DFT results

Compound & Space group & System & Theory & Remark & m$_e$* [m_e] \\
\hline
trigonal ordered AlTe$_{0.25}$Se$_{0.5}$S$_{0.25}$ & P3m1 & - & rev-vdW-DF2 & - & 0.47 \\
monoclinic C$_6$H$_{18}$Cl$_4$P$_2$Si & P2$_1$/c & - & rVV10 & doubtful & 2.52 \\
monoclinic K$_2$PuCl$_6$ & C2/m & - & GGA-PBEsol & doubtful & 3.85 \\
trigonal Sn$_2$BO$_3$Br & P321 & - & AM05 & doubtful & 0.95 \\
trigonal Zr$_3$PtS$_6$Se$_2$ & P3m1 & - & vdW-DF-C09 & - & 0.57 \\
triclinic C$_8$H$_6$CrSe$_4$ & P$\bar{1}$ & - & DFT-LDA & doubtful & 1.47 \\
triclinic C$_{16}$H$_4$Cl$_4$N$_4$ & P$\bar{1}$ & at 4 GPa & r²SCAN+D3(BJ)-ATM & - & 1.18 \\
C6Cl4S4 & P21/c & +1.2% uniaxial strain along [001] & HSE06+D3(BJ) & - & 1.28 \\
CdGeO3 & R-3c & at 5 GPa & DFT-LDA & - & 0.20 \\
monoclinic C$_4$H$_6$O$_2$ & P2$_1$/c & at 3 GPa & r²SCAN+D4 & doubtful & 7.95 \\
monoclinic RbKS$_5$ & Cm & on the lattice of RbKSe5 & HSE06 hybrid DFT & - & 1.25 \\
Sr2HfPtO6 & C2/m & - & HSE06 hybrid DFT & doubtful & 0.47 \\